DFT results

amorphous indium gallium zinc oxide with an atomic ratio of In:Ga:Zn = 2:1:1, O atom (neighbours Ga at 1.82 Å (which has 4 O), Zn at 1.99 Å (4 O), In at 2.09 Å (5 O); 2.85 Å from the defect) at an O vacancy (charge +2; the missing O was bonded to 2 In and 1 Ga; nearest metals In at 2.2 Å, Ga at 2.9 Å, Zn at 3.2 Å, In at 3.4 Å and Ga at 3.8 Å) by DFT (r2SCAN) (remark: not checked against measurements; a learned potential made the glass; without the cell's charged background, about 0.2 eV higher per unit of positive charge; with the core hole its sign may differ) -> ΔE_B(O 1s, initial state) with respect to the pristine-film O average 0.22 eV, O 1s binding energy shift in the initial-state approximation, relative to the same atom without the defect 0.35 eV